[DFT (LDA)] Ag5Cu2 (No. 12), (100) slab, 4.7 Å thin film: workfunction = 4.61 eV